Relaxed structures from a DFT study of CH2OH adsorbed on Ir(111) precovered with 7.8 Cl per nm²

They can include metastable forms and reference structures, such as a clean host or a free molecule. Learned potentials proposed many of the starting structures, and made any amorphous part.

A slab (CCl8H3Ir96O), relaxed in rev-vdW-DF2 with the first 64 atoms held:
109
Lattice="10.9144 0 0 -5.4572 9.4522 0 0 0 27.5" pbc="T T F"
Ir 1.364 0.788 6
Ir 4.093 0.788 6
Ir 6.822 0.788 6
Ir 9.55 0.788 6
Ir 0 3.151 6
Ir 2.729 3.151 6
Ir 5.457 3.151 6
Ir 8.186 3.151 6
Ir -1.364 5.514 6
Ir 1.364 5.514 6
Ir 4.093 5.514 6
Ir 6.822 5.514 6
Ir -2.729 7.877 6
Ir 0 7.877 6
Ir 2.729 7.877 6
Ir 5.457 7.877 6
Ir 0 0 8.228
Ir 2.729 0 8.228
Ir 5.457 0 8.228
Ir 8.186 0 8.228
Ir -1.364 2.363 8.228
Ir 1.364 2.363 8.228
Ir 4.093 2.363 8.228
Ir 6.822 2.363 8.228
Ir -2.729 4.726 8.228
Ir 0 4.726 8.228
Ir 2.729 4.726 8.228
Ir 5.457 4.726 8.228
Ir -4.093 7.089 8.228
Ir -1.364 7.089 8.228
Ir 1.364 7.089 8.228
Ir 4.093 7.089 8.228
Ir 0 1.575 10.456
Ir 2.729 1.575 10.456
Ir 5.457 1.575 10.456
Ir 8.186 1.575 10.456
Ir -1.364 3.938 10.456
Ir 1.364 3.938 10.456
Ir 4.093 3.938 10.456
Ir 6.822 3.938 10.456
Ir -2.729 6.301 10.456
Ir 0 6.301 10.456
Ir 2.729 6.301 10.456
Ir 5.457 6.301 10.456
Ir -4.093 8.665 10.456
Ir -1.364 8.665 10.456
Ir 1.364 8.665 10.456
Ir 4.093 8.665 10.456
Ir 1.364 0.788 12.684
Ir 4.093 0.788 12.684
Ir 6.822 0.788 12.684
Ir 9.55 0.788 12.684
Ir 0 3.151 12.684
Ir 2.729 3.151 12.684
Ir 5.457 3.151 12.684
Ir 8.186 3.151 12.684
Ir -1.364 5.514 12.684
Ir 1.364 5.514 12.684
Ir 4.093 5.514 12.684
Ir 6.822 5.514 12.684
Ir -2.729 7.877 12.684
Ir 0 7.877 12.684
Ir 2.729 7.877 12.684
Ir 5.457 7.877 12.684
Ir 5.461 0.002 14.876
Ir -1.353 2.346 14.946
Ir 4.097 2.341 14.916
Ir 6.839 2.37 14.894
Ir -0.002 4.715 14.918
Ir 2.726 4.71 14.872
Ir 5.457 4.733 14.866
Ir 8.184 4.716 14.887
Ir -4.088 7.098 14.946
Ir -1.373 7.085 14.871
Ir 1.381 7.086 14.867
Ir 2.749 9.446 14.944
Ir 0.006 0.002 14.998
Ir 2.72 -0.001 14.96
Ir 1.356 2.349 14.973
Ir 4.107 7.091 14.952
Ir 4.102 3.914 17.014
Ir 6.799 3.955 17.038
Ir 0.001 6.295 17.011
Ir 1.387 8.644 17.035
Ir 2.766 1.575 17.137
Ir 5.488 1.593 17.075
Ir 8.181 1.6 17.099
Ir 1.375 3.945 17.094
Ir -2.695 6.289 17.073
Ir 2.747 6.262 17.074
Ir 5.456 6.279 17.088
Ir -1.36 8.669 17.056
Ir -0.016 1.607 17.189
Ir -1.376 3.974 17.154
Ir -4.065 8.644 17.172
Ir 4.077 8.639 17.162
Cl -0.022 7.886 18.977
Cl 2.05 5.08 19.139
Cl 6.889 1.585 19.152
C -1.661 4.507 19.158
Cl 5.722 5.014 19.179
O -2.292 5.836 19.175
Cl 3.257 1.831 19.387
Cl 3.747 8.357 19.426
Cl -0.097 1.796 19.478
Cl -3.871 8.412 19.454
H -3.191 5.785 19.587
H 8.605 3.788 19.675
H -0.69 4.608 19.66

A slab (CCl8H3Ir96O), relaxed in rev-vdW-DF2 with the first 64 atoms held:
109
Lattice="10.9144 0 0 -5.4572 9.4522 0 0 0 27.5" pbc="T T F"
Ir 1.364 0.788 6
Ir 4.093 0.788 6
Ir 6.822 0.788 6
Ir 9.55 0.788 6
Ir 0 3.151 6
Ir 2.729 3.151 6
Ir 5.457 3.151 6
Ir 8.186 3.151 6
Ir -1.364 5.514 6
Ir 1.364 5.514 6
Ir 4.093 5.514 6
Ir 6.822 5.514 6
Ir -2.729 7.877 6
Ir 0 7.877 6
Ir 2.729 7.877 6
Ir 5.457 7.877 6
Ir 0 0 8.228
Ir 2.729 0 8.228
Ir 5.457 0 8.228
Ir 8.186 0 8.228
Ir -1.364 2.363 8.228
Ir 1.364 2.363 8.228
Ir 4.093 2.363 8.228
Ir 6.822 2.363 8.228
Ir -2.729 4.726 8.228
Ir 0 4.726 8.228
Ir 2.729 4.726 8.228
Ir 5.457 4.726 8.228
Ir -4.093 7.089 8.228
Ir -1.364 7.089 8.228
Ir 1.364 7.089 8.228
Ir 4.093 7.089 8.228
Ir 0 1.575 10.456
Ir 2.729 1.575 10.456
Ir 5.457 1.575 10.456
Ir 8.186 1.575 10.456
Ir -1.364 3.938 10.456
Ir 1.364 3.938 10.456
Ir 4.093 3.938 10.456
Ir 6.822 3.938 10.456
Ir -2.729 6.301 10.456
Ir 0 6.301 10.456
Ir 2.729 6.301 10.456
Ir 5.457 6.301 10.456
Ir -4.093 8.665 10.456
Ir -1.364 8.665 10.456
Ir 1.364 8.665 10.456
Ir 4.093 8.665 10.456
Ir 1.364 0.788 12.684
Ir 4.093 0.788 12.684
Ir 6.822 0.788 12.684
Ir 9.55 0.788 12.684
Ir 0 3.151 12.684
Ir 2.729 3.151 12.684
Ir 5.457 3.151 12.684
Ir 8.186 3.151 12.684
Ir -1.364 5.514 12.684
Ir 1.364 5.514 12.684
Ir 4.093 5.514 12.684
Ir 6.822 5.514 12.684
Ir -2.729 7.877 12.684
Ir 0 7.877 12.684
Ir 2.729 7.877 12.684
Ir 5.457 7.877 12.684
Ir 5.456 0 14.88
Ir 9.554 2.347 14.928
Ir 1.35 2.359 14.939
Ir 4.091 2.352 14.883
Ir 6.838 2.359 14.854
Ir -0.009 4.71 14.88
Ir 2.736 4.722 14.878
Ir 5.451 4.73 14.93
Ir 8.171 4.725 14.886
Ir -1.366 7.082 14.909
Ir 1.381 7.096 14.869
Ir -4.096 7.098 14.969
Ir 4.107 7.091 14.968
Ir -5.451 9.449 14.999
Ir -2.737 9.449 14.962
Ir 2.748 9.444 14.952
Ir 5.485 1.581 17.018
Ir 1.339 3.932 17.043
Ir 6.813 3.925 17.03
Ir 0.005 6.29 17.008
Ir 2.754 1.579 17.097
Ir 8.186 1.592 17.076
Ir 4.104 3.907 17.074
Ir -2.698 6.291 17.085
Ir 2.753 6.296 17.064
Ir -1.341 8.672 17.084
Ir 1.356 8.668 17.075
Ir -0.01 1.617 17.17
Ir -1.391 3.984 17.165
Ir 5.463 6.265 17.156
Ir -4.055 8.664 17.177
Ir 4.076 8.654 17.172
Cl 1.495 5.511 19.004
Cl 6.869 2.145 19.073
Cl 3.421 2.723 19.136
Cl -0.047 8.536 19.133
C -1.721 4.547 19.163
O -2.394 5.852 19.17
Cl 3.69 8.592 19.437
Cl -3.709 8.684 19.45
Cl -0.008 1.91 19.458
H -3.332 5.778 19.527
Cl 5.531 5.781 19.469
H 8.571 3.818 19.693
H -0.762 4.682 19.674

A slab (CCl8H3Ir96O), relaxed in rev-vdW-DF2 with the first 64 atoms held:
109
Lattice="10.9144 0 0 -5.4572 9.4522 0 0 0 27.5" pbc="T T F"
Ir 1.364 0.788 6
Ir 4.093 0.788 6
Ir 6.822 0.788 6
Ir 9.55 0.788 6
Ir 0 3.151 6
Ir 2.729 3.151 6
Ir 5.457 3.151 6
Ir 8.186 3.151 6
Ir -1.364 5.514 6
Ir 1.364 5.514 6
Ir 4.093 5.514 6
Ir 6.822 5.514 6
Ir -2.729 7.877 6
Ir 0 7.877 6
Ir 2.729 7.877 6
Ir 5.457 7.877 6
Ir 0 0 8.228
Ir 2.729 0 8.228
Ir 5.457 0 8.228
Ir 8.186 0 8.228
Ir -1.364 2.363 8.228
Ir 1.364 2.363 8.228
Ir 4.093 2.363 8.228
Ir 6.822 2.363 8.228
Ir -2.729 4.726 8.228
Ir 0 4.726 8.228
Ir 2.729 4.726 8.228
Ir 5.457 4.726 8.228
Ir -4.093 7.089 8.228
Ir -1.364 7.089 8.228
Ir 1.364 7.089 8.228
Ir 4.093 7.089 8.228
Ir 0 1.575 10.456
Ir 2.729 1.575 10.456
Ir 5.457 1.575 10.456
Ir 8.186 1.575 10.456
Ir -1.364 3.938 10.456
Ir 1.364 3.938 10.456
Ir 4.093 3.938 10.456
Ir 6.822 3.938 10.456
Ir -2.729 6.301 10.456
Ir 0 6.301 10.456
Ir 2.729 6.301 10.456
Ir 5.457 6.301 10.456
Ir -4.093 8.665 10.456
Ir -1.364 8.665 10.456
Ir 1.364 8.665 10.456
Ir 4.093 8.665 10.456
Ir 1.364 0.788 12.684
Ir 4.093 0.788 12.684
Ir 6.822 0.788 12.684
Ir 9.55 0.788 12.684
Ir 0 3.151 12.684
Ir 2.729 3.151 12.684
Ir 5.457 3.151 12.684
Ir 8.186 3.151 12.684
Ir -1.364 5.514 12.684
Ir 1.364 5.514 12.684
Ir 4.093 5.514 12.684
Ir 6.822 5.514 12.684
Ir -2.729 7.877 12.684
Ir 0 7.877 12.684
Ir 2.729 7.877 12.684
Ir 5.457 7.877 12.684
Ir 10.911 0.004 14.88
Ir 9.549 2.342 14.883
Ir 1.373 2.363 14.855
Ir 4.109 2.359 14.942
Ir -2.708 4.714 14.888
Ir -0.002 4.734 14.929
Ir 2.714 4.729 14.888
Ir 5.46 4.715 14.871
Ir -4.079 7.089 14.878
Ir 4.079 7.097 14.889
Ir -2.71 9.442 14.942
Ir 2.724 9.446 14.944
Ir 6.822 2.356 14.952
Ir -1.351 7.092 14.972
Ir 1.359 7.1 14.975
Ir 0.013 9.451 14.997
Ir 0.026 1.575 17.022
Ir 1.36 3.92 17.045
Ir 5.46 6.304 16.98
Ir 2.729 1.576 17.064
Ir -1.352 3.907 17.068
Ir 4.089 3.945 17.072
Ir 6.829 3.944 17.067
Ir -2.721 6.286 17.08
Ir 2.738 6.289 17.081
Ir -4.097 8.665 17.072
Ir 4.113 8.681 17.078
Ir 5.464 1.611 17.168
Ir 8.216 1.604 17.158
Ir 0.005 6.275 17.159
Ir -1.386 8.655 17.169
Ir 1.409 8.671 17.183
Cl 1.442 2.328 19.039
Cl 3.617 5.272 19.106
Cl 7.176 5.33 19.141
Cl 5.444 8.476 19.125
C 8.62 2.074 19.158
O -1.504 3.313 19.176
Cl 5.251 2.007 19.442
Cl 0.047 5.896 19.438
Cl -1.795 8.621 19.43
Cl 1.719 8.651 19.464
H 9.239 1.291 19.614
H -2.027 4.039 19.598
H 7.682 2.225 19.709

A slab (CCl8H3Ir96O), relaxed in rev-vdW-DF2 with the first 64 atoms held:
109
Lattice="10.9144 0 0 -5.4572 9.4522 0 0 0 27.5" pbc="T T F"
Ir 1.364 0.788 6
Ir 4.093 0.788 6
Ir 6.822 0.788 6
Ir 9.55 0.788 6
Ir 0 3.151 6
Ir 2.729 3.151 6
Ir 5.457 3.151 6
Ir 8.186 3.151 6
Ir -1.364 5.514 6
Ir 1.364 5.514 6
Ir 4.093 5.514 6
Ir 6.822 5.514 6
Ir -2.729 7.877 6
Ir 0 7.877 6
Ir 2.729 7.877 6
Ir 5.457 7.877 6
Ir 0 0 8.228
Ir 2.729 0 8.228
Ir 5.457 0 8.228
Ir 8.186 0 8.228
Ir -1.364 2.363 8.228
Ir 1.364 2.363 8.228
Ir 4.093 2.363 8.228
Ir 6.822 2.363 8.228
Ir -2.729 4.726 8.228
Ir 0 4.726 8.228
Ir 2.729 4.726 8.228
Ir 5.457 4.726 8.228
Ir -4.093 7.089 8.228
Ir -1.364 7.089 8.228
Ir 1.364 7.089 8.228
Ir 4.093 7.089 8.228
Ir 0 1.575 10.456
Ir 2.729 1.575 10.456
Ir 5.457 1.575 10.456
Ir 8.186 1.575 10.456
Ir -1.364 3.938 10.456
Ir 1.364 3.938 10.456
Ir 4.093 3.938 10.456
Ir 6.822 3.938 10.456
Ir -2.729 6.301 10.456
Ir 0 6.301 10.456
Ir 2.729 6.301 10.456
Ir 5.457 6.301 10.456
Ir -4.093 8.665 10.456
Ir -1.364 8.665 10.456
Ir 1.364 8.665 10.456
Ir 4.093 8.665 10.456
Ir 1.364 0.788 12.684
Ir 4.093 0.788 12.684
Ir 6.822 0.788 12.684
Ir 9.55 0.788 12.684
Ir 0 3.151 12.684
Ir 2.729 3.151 12.684
Ir 5.457 3.151 12.684
Ir 8.186 3.151 12.684
Ir -1.364 5.514 12.684
Ir 1.364 5.514 12.684
Ir 4.093 5.514 12.684
Ir 6.822 5.514 12.684
Ir -2.729 7.877 12.684
Ir 0 7.877 12.684
Ir 2.729 7.877 12.684
Ir 5.457 7.877 12.684
Ir 5.463 0.006 14.867
Ir 4.1 2.349 14.932
Ir 6.848 2.375 14.887
Ir -2.721 4.726 14.913
Ir -0.009 4.72 14.939
Ir 2.728 4.702 14.89
Ir 5.466 4.724 14.853
Ir -1.376 7.074 14.881
Ir 1.373 7.081 14.87
Ir 4.088 7.087 14.936
Ir 6.806 7.088 14.9
Ir -2.731 9.448 14.935
Ir 2.743 9.447 14.936
Ir -0.001 0.004 14.975
Ir 1.363 2.349 14.984
Ir -1.347 2.362 14.98
Ir 4.123 3.921 17.044
Ir 6.832 3.975 17.033
Ir -0.029 6.294 17.037
Ir 1.388 8.643 17.027
Ir -1.347 8.675 17.032
Ir 5.498 1.59 17.074
Ir 8.179 1.588 17.101
Ir 1.38 3.934 17.109
Ir 2.731 6.264 17.072
Ir 5.448 6.283 17.057
Ir 4.077 8.634 17.144
Ir -4.084 8.654 17.097
Ir 0.003 1.574 17.188
Ir 2.78 1.565 17.15
Ir -1.381 3.981 17.16
Ir -2.748 6.361 17.177
Cl 0.058 7.939 18.991
Cl 6.871 1.595 19.138
Cl 5.315 4.738 19.057
Cl 1.93 5.088 19.142
C -3.065 6.946 19.173
O -3.801 8.216 19.176
Cl 3.835 8.251 19.414
Cl 3.178 1.406 19.472
Cl 0.005 1.537 19.468
Cl -1.553 4.209 19.457
H -3.246 8.975 19.526
H 7.211 6.213 19.678
H -2.122 7.072 19.715

A slab (CCl8H3Ir96O), relaxed in rev-vdW-DF2 with the first 64 atoms held:
109
Lattice="10.9144 0 0 -5.4572 9.4522 0 0 0 27.5" pbc="T T F"
Ir 1.364 0.788 6
Ir 4.093 0.788 6
Ir 6.822 0.788 6
Ir 9.55 0.788 6
Ir 0 3.151 6
Ir 2.729 3.151 6
Ir 5.457 3.151 6
Ir 8.186 3.151 6
Ir -1.364 5.514 6
Ir 1.364 5.514 6
Ir 4.093 5.514 6
Ir 6.822 5.514 6
Ir -2.729 7.877 6
Ir 0 7.877 6
Ir 2.729 7.877 6
Ir 5.457 7.877 6
Ir 0 0 8.228
Ir 2.729 0 8.228
Ir 5.457 0 8.228
Ir 8.186 0 8.228
Ir -1.364 2.363 8.228
Ir 1.364 2.363 8.228
Ir 4.093 2.363 8.228
Ir 6.822 2.363 8.228
Ir -2.729 4.726 8.228
Ir 0 4.726 8.228
Ir 2.729 4.726 8.228
Ir 5.457 4.726 8.228
Ir -4.093 7.089 8.228
Ir -1.364 7.089 8.228
Ir 1.364 7.089 8.228
Ir 4.093 7.089 8.228
Ir 0 1.575 10.456
Ir 2.729 1.575 10.456
Ir 5.457 1.575 10.456
Ir 8.186 1.575 10.456
Ir -1.364 3.938 10.456
Ir 1.364 3.938 10.456
Ir 4.093 3.938 10.456
Ir 6.822 3.938 10.456
Ir -2.729 6.301 10.456
Ir 0 6.301 10.456
Ir 2.729 6.301 10.456
Ir 5.457 6.301 10.456
Ir -4.093 8.665 10.456
Ir -1.364 8.665 10.456
Ir 1.364 8.665 10.456
Ir 4.093 8.665 10.456
Ir 1.364 0.788 12.684
Ir 4.093 0.788 12.684
Ir 6.822 0.788 12.684
Ir 9.55 0.788 12.684
Ir 0 3.151 12.684
Ir 2.729 3.151 12.684
Ir 5.457 3.151 12.684
Ir 8.186 3.151 12.684
Ir -1.364 5.514 12.684
Ir 1.364 5.514 12.684
Ir 4.093 5.514 12.684
Ir 6.822 5.514 12.684
Ir -2.729 7.877 12.684
Ir 0 7.877 12.684
Ir 2.729 7.877 12.684
Ir 5.457 7.877 12.684
Ir 2.742 0.01 14.883
Ir 1.361 2.359 14.871
Ir 4.101 2.351 14.945
Ir -2.723 4.717 14.905
Ir 0.005 4.724 14.872
Ir 2.732 4.731 14.861
Ir 5.455 4.703 14.885
Ir -1.345 7.093 14.879
Ir 4.095 7.095 14.94
Ir 6.819 7.088 14.866
Ir 5.452 9.444 14.938
Ir 5.471 0.003 14.961
Ir 8.198 0.004 14.972
Ir 6.834 2.343 14.974
Ir 9.55 2.354 14.962
Ir 1.374 7.106 14.958
Ir 1.372 3.938 17.002
Ir -2.712 6.297 17
Ir -4.088 8.646 17.034
Ir 0.023 1.582 17.091
Ir 2.717 1.589 17.078
Ir -1.332 3.945 17.089
Ir 4.064 3.932 17.057
Ir 6.818 3.934 17.089
Ir 0.017 6.287 17.088
Ir 2.732 6.284 17.083
Ir 5.477 6.272 17.064
Ir -1.338 8.669 17.075
Ir 5.445 1.573 17.17
Ir 8.205 1.591 17.176
Ir 1.365 8.626 17.212
Ir 4.124 8.636 17.16
Cl -2.75 8.019 18.992
Cl 1.347 1.723 19.133
Cl 3.019 4.946 19.108
Cl -0.664 5.14 19.136
Cl 6.356 5.158 19.119
Cl 8.437 1.958 19.448
C 1.354 8.371 19.402
Cl 4.486 8.408 19.436
Cl 5.091 1.782 19.483
H 1.912 7.45 19.591
H 1.909 9.281 19.677
O 0.121 8.28 19.985
H -0.248 9.198 20.033

A slab (Cl8Ir96), relaxed in rev-vdW-DF2 with the first 64 atoms held:
104
Lattice="10.9144 0 0 -5.4572 9.4522 0 0 0 27.5" pbc="T T F"
Ir 1.364 0.788 6
Ir 4.093 0.788 6
Ir 6.822 0.788 6
Ir 9.55 0.788 6
Ir 0 3.151 6
Ir 2.729 3.151 6
Ir 5.457 3.151 6
Ir 8.186 3.151 6
Ir -1.364 5.514 6
Ir 1.364 5.514 6
Ir 4.093 5.514 6
Ir 6.822 5.514 6
Ir -2.729 7.877 6
Ir 0 7.877 6
Ir 2.729 7.877 6
Ir 5.457 7.877 6
Ir 0 0 8.228
Ir 2.729 0 8.228
Ir 5.457 0 8.228
Ir 8.186 0 8.228
Ir -1.364 2.363 8.228
Ir 1.364 2.363 8.228
Ir 4.093 2.363 8.228
Ir 6.822 2.363 8.228
Ir -2.729 4.726 8.228
Ir 0 4.726 8.228
Ir 2.729 4.726 8.228
Ir 5.457 4.726 8.228
Ir -4.093 7.089 8.228
Ir -1.364 7.089 8.228
Ir 1.364 7.089 8.228
Ir 4.093 7.089 8.228
Ir 0 1.575 10.456
Ir 2.729 1.575 10.456
Ir 5.457 1.575 10.456
Ir 8.186 1.575 10.456
Ir -1.364 3.938 10.456
Ir 1.364 3.938 10.456
Ir 4.093 3.938 10.456
Ir 6.822 3.938 10.456
Ir -2.729 6.301 10.456
Ir 0 6.301 10.456
Ir 2.729 6.301 10.456
Ir 5.457 6.301 10.456
Ir -4.093 8.665 10.456
Ir -1.364 8.665 10.456
Ir 1.364 8.665 10.456
Ir 4.093 8.665 10.456
Ir 1.364 0.788 12.684
Ir 4.093 0.788 12.684
Ir 6.822 0.788 12.684
Ir 9.55 0.788 12.684
Ir 0 3.151 12.684
Ir 2.729 3.151 12.684
Ir 5.457 3.151 12.684
Ir 8.186 3.151 12.684
Ir -1.364 5.514 12.684
Ir 1.364 5.514 12.684
Ir 4.093 5.514 12.684
Ir 6.822 5.514 12.684
Ir -2.729 7.877 12.684
Ir 0 7.877 12.684
Ir 2.729 7.877 12.684
Ir 5.457 7.877 12.684
Ir 5.456 0 14.875
Ir 9.546 2.339 14.889
Ir 1.364 2.352 14.911
Ir 4.094 2.358 14.871
Ir 6.824 2.361 14.86
Ir 0 4.721 14.873
Ir 2.745 4.73 14.882
Ir 5.464 4.729 14.95
Ir 8.191 4.715 14.926
Ir -1.357 7.085 14.916
Ir 1.379 7.1 14.882
Ir 2.738 9.439 14.948
Ir 4.105 7.088 14.975
Ir 6.81 7.097 14.952
Ir -5.449 9.443 14.98
Ir -2.728 9.444 14.96
Ir 5.463 1.577 17.006
Ir 1.375 3.936 17.004
Ir -0.01 1.58 17.102
Ir 2.749 1.576 17.094
Ir 8.154 1.57 17.06
Ir -1.361 3.934 17.093
Ir 4.104 3.915 17.082
Ir 6.837 3.935 17.09
Ir -2.701 6.279 17.07
Ir -0.023 6.281 17.054
Ir 2.739 6.306 17.077
Ir -1.352 8.652 17.102
Ir 1.344 8.678 17.082
Ir 5.47 6.274 17.168
Ir -4.063 8.667 17.17
Ir 4.072 8.667 17.169
Cl 1.402 5.652 19.011
Cl 7.048 2.546 19.09
Cl 3.399 2.739 19.137
Cl -0.505 2.813 19.13
Cl -0.032 8.766 19.145
Cl 5.467 5.924 19.445
Cl 3.741 8.809 19.442
Cl -3.785 8.817 19.451
